Computed values

* K3Pt2O4 (Cmcm): r2SCAN meta-GGA root mean square displacement (RMSD) of K along the crystallographic a axis at 298 K 0.122 Å, b-axis RMS displacement of K at 298 K 0.128 Å, square root of the c-axis mean-square displacement (MSD) of K at 298 K 0.132 Å, root mean square displacement (RMSD) of Pt along the crystallographic a axis at 298 K 0.085 Å, b-axis RMS displacement of Pt at 298 K 0.103 Å, square root of the c-axis mean-square displacement (MSD) of Pt at 298 K 0.086 Å
* FeSc3C4 (Immm, no. 71): r2SCAN meta-GGA root mean square displacement (RMSD) of C along the crystallographic a axis at 298 K 0.070 Å, b-axis RMS displacement of C at 298 K 0.060 Å, square root of the c-axis mean-square displacement (MSD) of C at 298 K 0.065 Å
* matlockite-type CaHBr: r2SCAN+rVV10 square root of the c-axis mean-square displacement (MSD) of Ca at 298 K 0.131 Å, root mean square atomic displacement (Ca, ⊥ c, 298 K) 0.091 Å, square root of the c-axis mean-square displacement (MSD) of H at 298 K 0.164 Å, root mean square atomic displacement (H, ⊥ c, 298 K) 0.149 Å, square root of the c-axis mean-square displacement (MSD) of Br at 298 K 0.123 Å, root mean square atomic displacement (Br, ⊥ c, 298 K) 0.106 Å
* InCuLa2S5 (Pnma, no. 62): r2SCAN meta-GGA root mean square displacement (RMSD) of In along the crystallographic a axis at 298 K 0.091 Å, b-axis RMS displacement of In at 298 K 0.097 Å, square root of the c-axis mean-square displacement (MSD) of In at 298 K 0.106 Å, root mean square displacement (RMSD) of S along the crystallographic a axis at 298 K 0.091 Å, b-axis RMS displacement of S at 298 K 0.088 Å, square root of the c-axis mean-square displacement (MSD) of S at 298 K 0.093 Å